{"compound": "CaCdCs4Se4", "space_group": "I222", "method": "r2SCAN with spin-orbit coupling", "valence-band-edge spin splitting calculated with r²SCAN [meV]": 0.000, "valence-band-edge Rashba constant calculated with r²SCAN [eV Å]": 0.03, "r2SCAN spin splitting at the conduction band minimum [meV]": 0.000, "Rashba parameter at the conduction band minimum (r2SCAN) [eV Å]": 0.01, "valence-band-edge valley splitting calculated with r²SCAN [meV]": 0.000}
{"compound": "BaHf2O6Sr", "space_group": "I-42m", "method": "r2SCAN with spin-orbit coupling", "valence-band-edge spin splitting calculated with r²SCAN [meV]": 0.000, "conduction-band split-off energy (r2SCAN) [eV]": 0.268, "r2SCAN spin splitting at the conduction band minimum [meV]": 1, "Rashba parameter at the conduction band minimum (r2SCAN) [eV Å]": 0.06, "valence-band-edge valley splitting calculated with r²SCAN [meV]": 0.000}
{"compound": "Rb2Te2", "space_group": "P2/m", "method": "r2SCAN with spin-orbit coupling", "valence-band-edge spin splitting calculated with r²SCAN [meV]": 0.000, "valence-band-edge Rashba constant calculated with r²SCAN [eV Å]": 0.00, "r2SCAN spin splitting at the conduction band minimum [meV]": 0.000, "Rashba parameter at the conduction band minimum (r2SCAN) [eV Å]": 0.00, "valence-band-edge valley splitting calculated with r²SCAN [meV]": 0.000}
{"compound": "GeIrLiO4", "space_group": "Imma", "method": "r2SCAN with spin-orbit coupling", "valence-band-edge spin splitting calculated with r²SCAN [meV]": 0.000, "valence-band-edge Rashba constant calculated with r²SCAN [eV Å]": 0.00, "r2SCAN spin splitting at the conduction band minimum [meV]": 0.000, "Rashba parameter at the conduction band minimum (r2SCAN) [eV Å]": 0.00, "valence-band-edge valley splitting calculated with r²SCAN [meV]": 0.000}
{"compound": "bismuth selenoiodide", "space_group": "P3m1", "method": "r2SCAN with spin-orbit coupling", "valence-band-edge spin splitting calculated with r²SCAN [meV]": 156, "valence-band-edge Rashba constant calculated with r²SCAN [eV Å]": 1.31, "single-axis spin fraction at the valence band edge in r²SCAN [%]": 50, "overall weight of one spin axis in the VB-edge spin texture with the r2SCAN meta-GGA [%]": 50, "r2SCAN spin splitting at the conduction band minimum [meV]": 484}
{"compound": "CuLuS2", "space_group": "R-3m", "method": "r2SCAN with spin-orbit coupling", "valence-band-edge spin splitting calculated with r²SCAN [meV]": 0.000, "valence-band-edge Rashba constant calculated with r²SCAN [eV Å]": 0.00, "r2SCAN spin splitting at the conduction band minimum [meV]": 0.000, "Rashba parameter at the conduction band minimum (r2SCAN) [eV Å]": 0.00, "valence-band-edge valley splitting calculated with r²SCAN [meV]": 0.000}
{"compound": "PtSe", "space_group": "P42/mmc", "method": "r2SCAN with spin-orbit coupling", "valence-band-edge spin splitting calculated with r²SCAN [meV]": 0.000, "valence-band-edge Rashba constant calculated with r²SCAN [eV Å]": 0.00, "r2SCAN spin splitting at the conduction band minimum [meV]": 0.000, "Rashba parameter at the conduction band minimum (r2SCAN) [eV Å]": 0.00, "valence-band-edge valley splitting calculated with r²SCAN [meV]": 0.000}
{"compound": "LaBiS3", "space_group": "Pnma", "method": "r2SCAN with spin-orbit coupling", "valence-band-edge spin splitting calculated with r²SCAN [meV]": 0.000, "valence-band-edge Rashba constant calculated with r²SCAN [eV Å]": 0.00, "r2SCAN spin splitting at the conduction band minimum [meV]": 0.000, "Rashba parameter at the conduction band minimum (r2SCAN) [eV Å]": 0.00, "valence-band-edge valley splitting calculated with r²SCAN [meV]": 0.000}
{"compound": "Br2Pb3Te2", "space_group": "R-3m", "method": "r2SCAN with spin-orbit coupling", "valence-band-edge spin splitting calculated with r²SCAN [meV]": 0.000, "valence-band-edge Rashba constant calculated with r²SCAN [eV Å]": 0.00, "r2SCAN spin splitting at the conduction band minimum [meV]": 0.000, "Rashba parameter at the conduction band minimum (r2SCAN) [eV Å]": 0.00, "valence-band-edge valley splitting calculated with r²SCAN [meV]": 0.000}
{"compound": "RaCu2SnTe4", "space_group": "I222", "method": "r2SCAN with spin-orbit coupling", "valence-band-edge spin splitting calculated with r²SCAN [meV]": 40, "valence-band-edge Rashba constant calculated with r²SCAN [eV Å]": 0.64, "single-axis spin fraction at the valence band edge in r²SCAN [%]": 73, "overall weight of one spin axis in the VB-edge spin texture with the r2SCAN meta-GGA [%]": 65, "r2SCAN spin splitting at the conduction band minimum [meV]": 23}